DFT results

Crystal	Space group	Functional	Atomic volume [Å³/atom]
Nb3WO8	P2/m	PBEsol	11.5